We ran r²SCAN on a neutral Al-on-As antisite (site 4 of 4) in Ga3Al2PAs4 (space group P1) (30-atom cell) (remark: doubtful) and found that its total spin moment per cell is 0.167 μ_B and its maximum local spin moment is 0.024 μ_B.

We ran optB86b-vdW on a neutral Si vacancy (site 3 of 6) in SnGeSi6 (space group Pmm2) (32-atom cell) and found that its total spin moment per cell is 0.001 μ_B and its maximum local spin moment is 0.000 μ_B.

We ran LDA on P substituting for Se in MgZn2SSe2 (space group I-4m2) (1 in 10) and found that its total spin moment per cell is 1 μ_B and its maximum local spin moment is 0.252 μ_B.

When the point defect O(i)^{0} in BaTl2Cr2O8 (space group R-3m) (calculated in a cell of 26 atoms) is calculated with r2SCAN+rVV10, the total spin moment per cell is 2 μ_B and the maximum local spin moment is 1.528 μ_B.

We ran optB86b-vdW on a neutral Se vacancy (site 1 of 2) in a sheet of HBiSe2O6 (30-atom cell) and found that its total spin moment per cell is 2 μ_B and its maximum local spin moment is 0.799 μ_B.

When the point defect Mg(Tl) in TlSnBr3 (space group R3c) (site fraction 1/6) is calculated with r²SCAN (remark: doubtful), the total spin moment per cell is 0.345 μ_B and the maximum local spin moment is 0.048 μ_B.

We ran r²SCAN on Se substituting for C (6-fold site) in Al6C3N2 (space group R-3m) (1 in 12) (remark: doubtful) and found that its total spin moment per cell is 0.444 μ_B and its maximum local spin moment is 0.020 μ_B.

When the point defect Sb(Sn) in K2SrSnBr6 (space group R3) (site fraction 1/4) is calculated with GGA-PBEsol, the total spin moment per cell is 1 μ_B and the maximum local spin moment is 0.436 μ_B.

We ran AM05 on Hg on the Sc site (site 2 of 4) in Sc4Sr3O9 (space group No. 146) (site fraction 1/8) and found that its total spin moment per cell is 1 μ_B and its maximum local spin moment is 0.134 μ_B.

We ran r2SCAN+rVV10 on the point defect Nb(Co)^{0} in double perovskite Sr2CoNbO6 (space group Fm-3m) (calculated in a cell of 40 atoms) and found that its total spin moment per cell is 10 μ_B and its maximum local spin moment is 2.780 μ_B.

When the point defect Ge(In) in a sheet of InS (indium(II) sulfide) (site fraction 1/18) is calculated with GGA-PBEsol (remark: doubtful), the total spin moment per cell is 0.500 μ_B and the maximum local spin moment is 0.070 μ_B.

When the point defect v(O)^{0} (site 2 of 4) in HfVSi2O7 (space group C2) (calculated in a cell of 33 atoms) is calculated with r2SCAN+D3(BJ)-ATM, the total spin moment per cell is 9 μ_B and the maximum local spin moment is 2.405 μ_B.

We ran r²SCAN on the point defect Cu(Zn) (site 2 of 3) in Mg2Zn5O7 (space group Immm) (doped with 10% copper) and found that its total spin moment per cell is 1 μ_B and its maximum local spin moment is 0.660 μ_B.

We ran PBEsol+U on the point defect V(Cr)^{0} in K2Cr2O7 (potassium dichromate(VI)) (space group C2/c) (calculated in a cell of 44 atoms) and found that its total spin moment per cell is 6 μ_B and its maximum local spin moment is 1.823 μ_B.

We ran r²SCAN on the point defect Lu(Sc) in ScCrS3 (space group R-3) (site fraction 1/6) and found that its total spin moment per cell is 18 μ_B and its maximum local spin moment is 2.881 μ_B.

We ran AM05 on the point defect C(N) (6-fold site) in Ca3NbN3 (space group Cmcm) (site fraction 1/12) (remark: doubtful) and found that its total spin moment per cell is 0.335 μ_B and its maximum local spin moment is 0.096 μ_B.

When a neutral F vacancy in NaSnGaF6 (space group P312) (27-atom cell) is calculated with r²SCAN, the total spin moment per cell is 1 μ_B and the maximum local spin moment is 0.173 μ_B.

When a neutral O vacancy (site 4 of 4) in TiHf2NbO8 (space group P1) (36-atom cell) is calculated with HISS, the total spin moment per cell is 3 μ_B and the maximum local spin moment is 0.751 μ_B.

We ran GGA-PBEsol on the point defect Mn(Ir) in IrAlF6 (space group R-3) (site fraction 1/4) and found that its total spin moment per cell is 4 μ_B and its maximum local spin moment is 3.727 μ_B.

When the point defect Cd(Ga) in NiGaAlO4 (space group Imma) (site fraction 1/4) is calculated with r2SCAN+rVV10 (remark: not the ground state), the total spin moment per cell is 7 μ_B and the maximum local spin moment is 1.587 μ_B.

We ran r²SCAN on a neutral P vacancy (next to 1 Al, 2 Ga and 1 In) in In2GaAlP4 (space group Pc) (32-atom cell) and found that its total spin moment per cell is 0.999 μ_B and its maximum local spin moment is 0.143 μ_B.

We ran r²SCAN on a neutral Ge vacancy in Co3GaGe2 (space group P6/mmm) (36-atom cell) (remark: doubtful) and found that its total spin moment per cell is 8.798 μ_B.

When the point defect C(O) (3-fold site) in M-yttrium orthotantalate (space group C2/c) (doped with 12.5% carbon) is calculated with r²SCAN, the total spin moment per cell is 2 μ_B.

We ran mBJ on the point defect Cr(Cu) in delafossite copper(I) gallium oxide (doped with 25% chromium) and found that its total spin moment per cell is 5 μ_B and its maximum local spin moment is 4.132 μ_B.

We ran r²SCAN on the point defect Ba(In)^{0} in Ba2OsInO6 (space group Fm-3m) (calculated in a cell of 40 atoms) (remark: not the ground state) and found that its total spin moment per cell is 11 μ_B and its maximum local spin moment is 1.580 μ_B.

When the point defect Se(Br) (1-fold site) in NbOBr3 (niobium(V) oxybromide) (space group P-42_1m) (site fraction 1/24) is calculated with r2SCAN+D3(BJ), the total spin moment per cell is 1 μ_B and the maximum local spin moment is 0.603 μ_B.

We ran vdW-DF on the point defect Rb(Sr) in SrO2 (strontium dioxide) (space group Cmcm) (site fraction 1/12) and found that its total spin moment per cell is 0.967 μ_B and its maximum local spin moment is 0.243 μ_B.

We ran rVV10 on the point defect V(Cl)^{0} (site 2 of 3) in MoOCl3 (molybdenum trichloride oxide) (space group P2_1/c) (calculated in a cell of 40 atoms) and found that its total spin moment per cell is 7 μ_B and its maximum local spin moment is 0.505 μ_B.

We ran optB88-vdW on the point defect V(Ba)^{0} (site 1 of 2) in Ba3As2P (space group P-62m) (calculated in a cell of 36 atoms) (remark: doubtful: the moment doesn't fit the electron count, so bands are partly filled on this k-mesh) and found that its total spin moment per cell is 1.645 μ_B and its maximum local spin moment is 0.259 μ_B.

We ran LDA on the point defect Re(Li) in alpha-lithia (doped with 2.5% rhenium) and found that its total spin moment per cell is 2.001 μ_B and its maximum local spin moment is 1.382 μ_B.

When the point defect V(P)^{0} (next to 1 Ga and 3 In) in InGa3P2As2 (space group P3m1) (calculated in a cell of 32 atoms) is calculated with GGA-PBEsol (remark: doubtful), the total spin moment per cell is 0.453 μ_B and the maximum local spin moment is 0.047 μ_B.

When the point defect V(As)^{0} (site 4 of 4) in Ga2Al3PAs4 (space group R3m) (calculated in a cell of 70 atoms) is calculated with GGA-PBEsol, the total spin moment per cell is 1 μ_B and the maximum local spin moment is 0.163 μ_B.